DFT results

According to r2SCAN meta-GGA, trigonal Rb2In4O7 [P-31m, trigonal] has a largest principal effective mass of holes of 4.82 m_e, a m*_DOS,h of 10.62 m_e, a splitting between the top two valence bands at the VBM of 0.00 eV and a closest approach in energy of the top valence band to the next lower band around the VBM of 0.00 eV.